When orthorhombic La$_{3}$ZnSn$_{2}$ (space group Pnma) is calculated with r2SCAN, the absolute local spin moment on La including SOC is 0.12 μ_B and the net μ$_{spin}$ (SOC) is 1.04 μB per formula unit. We ran r²SCAN+rVV10 on rhombohedral KCmSe$_{2}$ (space group R$\bar{3}$m) and found that its magnitude of the Cm spin magnetic moment with spin-orbit coupling is 6.60 μ_B. We ran r²SCAN+U on cubic Cs$_{2}$NaPuF$_{6}$ (space group Fm$\bar{3}$m) and found that its absolute local spin moment on Pu including SOC is 4.21 μ_B and its net μ$_{spin}$ (SOC) is 4.86 μB per formula unit. We ran r²SCAN+rVV10 on rhombohedral Cs$_{3}$Ac$_{3}$PaS$_{8}$ (space group R$\bar{3}$m) and found that its absolute local spin moment on Pa including SOC is 0.84 μ_B and its net μ$_{spin}$ (SOC) is 0.93 μB per formula unit. When rhombohedral Rb$_{3}$USb$_{3}$Se$_{8}$ (space group R$\bar{3}$m) is calculated with r²SCAN+rVV10, the absolute local spin moment on U including SOC is 1.83 μ_B. When monoclinic Li$_{2}$USnTe$_{4}$ (space group P2/m) is calculated with r²SCAN+rVV10, the absolute local spin moment on U including SOC is 2.05 μ_B. We ran r²SCAN+rVV10 on cubic Cs$_{2}$NaNpBr$_{6}$ (space group Fm$\bar{3}$m) and found that its absolute local spin moment on Np including SOC is 3.61 μ_B and its net μ$_{spin}$ (SOC) is 3.88 μB per formula unit. We ran r2SCAN on NiRhIr2 (space group Pmm2) and found that its absolute local spin moment on Ni including SOC is 0.30 μ_B. We ran r2SCAN on tetragonal Tl$_{2}$CuF$_{4}$ (space group I4/mmm) and found that its absolute local spin moment on Cu including SOC is 0.74 μ_B. We ran r2SCAN on LaCeSbO2 (space group I4mm) and found that its absolute local spin moment on Ce including SOC is 0.60 μ_B. We ran r2SCAN on monoclinic Y$_{3}$NpPu$_{2}$N$_{6}$ (space group C2/m) and found that its absolute local spin moment on Np including SOC is 2.76 μ_B and its absolute local spin moment on Pu including SOC is 4.00 μ_B. When tetragonal Fe$_{4}$CoIrSi$_{2}$ (space group P$\bar{4}$m2) is calculated with r2SCAN, the absolute local spin moment on Co including SOC is 1.34 μ_B, the absolute local spin moment on Ir including SOC is 0.20 μ_B and the net μ$_{spin}$ (SOC) is 10.61 μB per formula unit. We ran r²SCAN+U on monoclinic SrCaNp$_{2}$O$_{8}$ (space group C2/m) and found that its absolute local spin moment on Np including SOC is 0.93 μ_B. When monoclinic Mg$_{2}$MnTaO$_{6}$ (space group P2$_{1}$/m) is calculated with r²SCAN+U, the absolute local spin moment on Mn including SOC is 3.36 μ_B. We ran r²SCAN+rVV10 on monoclinic K$_{2}$ReBr$_{4}$F$_{2}$ (space group C2/m) and found that its absolute local spin moment on Re including SOC is 1.34 μ_B. When Fe2Pt9Au (space group P4/mmm) is calculated with r2SCAN, the absolute local spin moment on Fe including SOC is 3.55 μ_B and the net μ$_{spin}$ (SOC) is 9.72 μB per formula unit.